Task: estimate the r2SCAN meta-GGA result for clinobarylite (BaBe2Si2O7) (remark: without LO-TO splitting).
Answer: highest Γ-point phonon frequency 1055 cm^-1